Calculated properties

| Formula | Space group | System | Theory | Remark | Result |
|---|---|---|---|---|---|
| rhombohedral scandium orthoaluminate (ScAlO₃) | No. 161 | (112̄0) face, 10.1 Å thick film | RPBE | doubtful: it includes the strain energy of another functional's geometry | surface energy 1.12 J/m2 |
| hexagonal close-packed titanium(0001) | - | 4.6 Å thick film | PBEsol | - | mean distance to the nearest neighbour 2.635 Å; distance between the film's outermost nuclei 2.035 Å; shortest distance between two atoms 2.635 Å |